Calculated properties

hydroxylated ($\bar{1}$11) face of monoclinic-phase HfO$_2$ with singly coordinated OH at 2.3 nm⁻² and bridging OH at 2.3 nm⁻², band of the O-H stretch of OH bonded to Hf (one mode per cell) at the reacting site before the step OH* + MeSO3H → O3SMe* + H2O, 1.3 nm² supercell | rev-vdW-DF2 | d$_{avg}$ of the bonds involved in the stretching mode: 0.972 Å
α-cristobalite SiO$_2$(101) surface with 4.9 single silanol groups per nm², band of the bend of OH bonded to Si (mixed with the Si-O stretch of OH bonded to Si; the lower in wavenumber of 2 such; one mode per cell) at the reacting site after the step O-HfCl3* + H2O2 → O-HfCl2(OOH)* + HCl (earlier: HfCl4 binds at O-H and loses Cl as HCl), 1.6 nm² supercell | PBEsol (remark: not checked against measurements; the product may have lower forms; rough, from few k-points) | infrared band strength per cell, summed over the two in-plane axes: 11 km/mol
Pt at the fcc Rh Σ5 (210)[001] symmetric tilt GB, Rh substitutional site, 1.8 Å off the boundary plane, 1 solute/0.81 nm² | r2SCAN (remark: this method missed its lab check) | energy change on moving the solute from a substitutional site in bulk Rh to the segregation site: -0.12 eV
diffusion of the pair of substitutional Sb and a vacancy on Si sites along the coincidence interface of tetragonal WSi2(110) with Ti-terminated TiN(111), surface cell ratio 4:9, misorientation 0.2°, ε1 = 1.2% and ε2 = 0.4% in TiN | RPBE (remark: the same calculation in r2SCAN missed its lab check; an idealized interface) | [$\bar{1}$11] migration barrier: 2.44 eV | E$_m$ (in-plane, ⊥ [$\bar{1}$11]): 2.44 eV | lowest activation energy for migration along the boundary minus that in the bulk: 1.46 eV | migration barrier in the easiest direction minus the bulk's, plus the segregation energy: 0.46 eV
the reaction Ir(hfac)(CO)2* → Ir(hfac)(CO)* + CO* on Ir(211) precovered with 4.4 Al per nm², 1.82 nm² cell, hfac: hexafluoroacetylacetonate | harmonic transition-state theory on optB88-vdW//rev-vdW-DF2 (remark: the same calculation in rev-vdW-DF2 missed its lab check on clean surfaces' barriers; may be too fast, as any rise to the separated fragments isn't counted) | base-10 logarithm of the reactive sticking coefficient at 300 °C: 0.0
reaction Cu(hfac)(vtms)* → Cu(hfac)* + vtms* on Al-terminated θ-CuAl2(001) precovered with 1.6 hfac per nm², 1.83 nm² cell, hfac: hexafluoroacetylacetonate, vtms: vinyltrimethylsilane, SiC5H12 | rev-vdW-DF2 (remark: this method missed its lab check on clean surfaces' barriers; the surface itself rearranges; the layer rearranges into a higher form than its reference, and a lower one may exist; further bonds break past the saddle) | barrier height from the adsorbed reactant to the transition state: 1.01 eV | apparent activation energy relative to the gas-phase reactant: -1.50 eV
second transition state in the aqueous cleavage of the Ge-N bond of GeF3-NHGe(OH)3 (a cluster model of the oxidised surface of a nitride of Ge) by F⁻, 3 further explicit waters, etchant at 1 mol/L, associative path; at this point: Ge-O forms | ωB97M-V/SMD//B3LYP-D4 | Ge(central)–N(leaving) Wiberg index: 0.81 | central Ge atomic charge (IAO): 1.84 e | leaving-nitrogen IAO charge: -1.09 e | Wiberg bond index (WBI) for the incipient Ge–O bond: 0.07
Te-doped BAs (F-43m, 6.25% of As sites substituted, 2.3×10²¹ cm⁻³), non-SOC calculation, ordered array of neutral impurities, host at its undoped r2SCAN lattice constants | LAK on r2SCAN geometries (remark: the same calculation in HSE06 missed its lab check) | calculated shift in bandgap energy from the undoped to the doped crystal (host-like band edges): -0.080 eV